Simulation summary

Within r2SCAN+U, a (110)-oriented tetragonal MoO₆ScZr surface (P4₂nm) (outermost layer O, subsurface 2 O) is found to have a filled surface states above valence top of 0.20 eV and a tensile surface stress averaged over directions of 0.9 N/m.